Q: What does r2SCAN give for Co_Si at the (211) twin boundary in C11b MoSi2 (most stable site, one solute atom per 0.85 nm²)?
A: The r_min(Co–Si) measured from the solute is 2.18 Å, the r_min(Co–Mo) measured from the solute is 2.58 Å, the Bader partial charge of the Co impurity atom is -1.04 e, the Hirshfeld magnetic moment on the Co solute atom is 0.00 μB and the V_Voronoi of the Co solute is 12.4 Å³.